{"compound": "ZnBe4Te5", "space_group": "Cmc21", "method": "r²SCAN", "bulk modulus [GPa]": 57}
{"compound": "Pd3Bi", "space_group": "Pmma", "system": "(221) surface", "method": "r²SCAN", "E_surf [J m⁻²]": 1.0}
{"compound": "BaRhCu2Al2", "space_group": "P4/nmm", "method": "r²SCAN", "largest local moment [μB]": 0.08, "μ_0M_s [T]": 0.00, "spin polarization ratio at the Fermi energy (absolute value) [%]": 0.00, "E(lowest non-FM order) − E(FM) [meV per magnetic atom]": -41}
{"compound": "Zr3Ti4Al13", "space_group": "P4/mmm", "system": "(001) facet", "method": "r²SCAN", "E_surf [J m⁻²]": 1.6}
{"compound": "Mg5Rh2Pt4Sn", "space_group": "P4/mmm", "method": "PBEsol", "magnetic moment [μB/atom]": 0.0}
{"compound": "CaCu3O4", "space_group": "Pm-3n", "method": "r2SCAN+U+rVV10", "E_f [eV per atom]": -1.5}
{"compound": "Li2Mg30Zn8O39", "space_group": "P4/mmm", "system": "neutral vacant O site", "method": "r²SCAN", "total magnetic moment change ΔM upon vacancy formation [μB]": 0.00}
{"compound": "V2O5", "space_group": "P4/n", "method": "r2SCAN+U", "bulk modulus [GPa]": 31, "observed": "V2O5 (Pmmn): bulk modulus = 50 GPa"}
{"compound": "CaPbMg14Te16", "space_group": "Pmm2", "method": "r²SCAN", "E_f [eV per atom]": -1.0}
{"compound": "LuAg6ScSb4S12", "space_group": "R3", "system": "(2-1-16) facet", "method": "r2SCAN+rVV10", "E_surf [J m⁻²]": 0.4}
{"compound": "GdAl34BN36", "space_group": "P3m1", "method": "r²SCAN", "ρ_calc [g/cm3]": 3.48, "decomposition energy ΔE_d (compound minus competing phases) [meV atom⁻¹]": 73, "atomization energy per atom [eV per atom]": 5.79}
{"compound": "Rb3TlCu2Nb2O2Te6", "space_group": "P-1", "method": "r²SCAN", "E_f [eV per atom]": -1.1}
{"compound": "Sc4Os3In", "space_group": "Cmmm", "method": "r²SCAN", "bulk modulus [GPa]": 144}
{"compound": "LiLa3SnTe3", "space_group": "Pm-3m", "method": "r2SCAN+rVV10", "E_f [eV per atom]": -1.5}
{"compound": "Cs3NaW2S8", "space_group": "P-3m1", "method": "r²SCAN", "shear modulus G [GPa]": 8, "Young modulus [GPa]": 21}
{"compound": "NaYSiO4", "space_group": "Pnma", "system": "(110) facet", "method": "r²SCAN", "E_surf [J m⁻²]": 1.1}